| Compound | Space group | Method | Bulk modulus [GPa] | observed |
|---|---|---|---|---|
| SrGe2 | P63mc | r2SCAN+rVV10 | 54 | - |
| BaPbTe2 | R-3m | r2SCAN+rVV10 | 38 | - |
| monoclinic SbSe2 | No. 12 | r2SCAN+D4 | 27 | - |
| tetragonal AlIn3S8Tl4 | No. 125 | r2SCAN+rVV10 | 36 | - |
| tetragonal NSc2 | No. 87 | DFT-r2SCAN | 85 | - |
| hexagonal HfN3Y2 | No. 194 | DFT-r2SCAN | 202 | - |
| WO3 | I23 | r2SCAN+U | 45 | WO3 (P21/c): bulk modulus 27 GPa |
| tetragonal Lu2Si4Ta2Ti | No. 92 | DFT-r2SCAN | 152 | - |
| monoclinic Ca5Co2O24Se8Tl | No. 13 | r2SCAN+U | 51 | - |
| rhombohedral C14Ge2Hf21Sb12Tl | No. 148 | DFT-r2SCAN | 46 | - |
| orthorhombic AuBaTe3Y | No. 63 | r2SCAN+rVV10 | 43 | - |
| Be2GeSiN4 | I-4 | DFT-r2SCAN | 218 | - |
| hexagonal Ga4In2O9 | No. 193 | DFT-r2SCAN | 204 | - |
| trigonal S6Sc2Ta | No. 162 | r2SCAN+D4 | 39 | - |
| Y2Zn | Pnma | DFT-r2SCAN | 54 | - |
| trigonal C16Ca4Hg2NaTl | No. 164 | r2SCAN+rVV10 | 90 | - |